{"formula": "ordered Ga0.5Al0.5Bi", "sg": "P3m1", "xc": "SevenNet-l3i5 (machine-learned potential)", "VRH shear modulus G [GPa]": 11.23, "modulus of elasticity (Hill average) [GPa]": 30.71, "second-order elastic constant C11 [GPa]": 56.03, "second-order elastic constant C12 [GPa]": 33.68, "second-order elastic constant C13 [GPa]": 28.04, "second-order elastic constant C33 [GPa]": 56.20}